Q: What does r2SCAN give for chalcopyrite-type CuPN2?
A: The electron Frohlich coupling is 0.521, the electron polaron binding is 53 meV, the electron polaron mass is 0.46 m_e, the hole Frohlich coupling is 1.38, the hole polaron binding is 142 meV and the mean longitudinal polar phonon is 101 meV.